First-principles data

With MACE-MPA-0 (machine-learned potential), we obtain for a neutral platinum-site vacancy ($\mathrm{V_{Pt}}$) (next to 3 Ge and 10 Pt) in Pt$_{5}$Ge (C2/m) (Pt-rich case, periodic cell with 36 atoms) a defect formation energy of 0.64 eV.

Calculations on a neutral S vacancy in Rh3InPbS2 (R-3m) (28-atom cell, from the pure elements) with PBEsol yield a defect formation energy of 2.75 eV.

With LAK, we obtain for a neutral gallium antisite on the magnesium site ($\mathrm{Ga_{Mg}}$) in GaPd$_{2}$Mg (Fm$\bar{3}$m) (32-atom supercell, elemental reference states) (remark: doubtful: it includes the strain energy of another functional's geometry) a defect formation energy of 0.45 eV.

With PBEsol, we obtain for a neutral strontium-site vacancy ($\mathrm{V_{Sr}}$) (16-fold site) in AuPd$_{8}$Sr$_{3}$ (C2/m) (36-atom supercell, elemental reference states) a defect formation energy of 3.04 eV.